Calculated properties

Q: What does PET-OMat-S (machine-learned potential) give for the (110) surface of La4PdAg3 [P4/mmm] (7.9 Å film)?
A: The surface energy γ is 0.64 J/m^2.

Task: estimate the BLYP result for the (1 0 0) Al1 As3 In2 surface [C2, no. 5] (film 12.6 angstroms in thickness) (remark: doubtful: it includes the strain energy of another functional's geometry).
Answer: surface energy γ 0.46 J/m^2

Task: estimate the r²SCAN result for the (100) surface of ZrCoBC [P4/nmm] (10.1 Å film).
Answer: surface energy γ 3.05 J/m^2

Q: What does r2SCAN+D3(BJ) give for the (11-20) As1 Ga3 In2 Sb4 surface [R3m, no. 160] (film 8.8 angstroms in thickness) (remark: doubtful: it includes the strain energy of another functional's geometry)?
A: The surface energy γ is 0.61 J/m^2.